{"formula": "amorphous Al2O3 with 7.2 OH per nm²", "case": "reaction [C2H5S]* + MoO2Cl2 → Cl* + [C2H5S]MoO2Cl at a full inhibitor layer of ethanethiol (bound by EtSH + OH* → C2H5S* + H2O; 4.5 per nm²), 1.11 nm² cell", "xc": "r²SCAN+rVV10", "remark": "one patch of a glass that a learned potential made; the slab has a lower form", "reacting Mo-S distance at the transition state [Å]": 2.38, "reacting Cl-Al distance at the transition state [Å]": 2.34, "reacting Mo-Cl distance at the transition state [Å]": 2.65, "reacting S-Al distance at the transition state [Å]": 2.80}